crystal	symmetry	theory	computed energy band gap [eV]
yttrium silver antimonide YAgSb2	P4/nmm, #129	r²SCAN	0.00
lanthanum manganese aluminum boride LaMn2Al2B	P4/mmm, #123	GGA-PBE	0.00
lead lanthanum fluoride Pb2LaF7	Imm2, #44	HSE	6.08
calcium beryllium tungsten oxide Ca2BeWO6	I4/m, #87	HSE	4.41
thallium gold selenide TlAuSe	P6_3/mmc, #194	HSE	0.00
BeC2CaO6	C222_1, #20	HSE	7.17
AsTe2ThY	R3m, #160	HSE	0.85
Cu3TaTe4	P-43m	HSE	1.79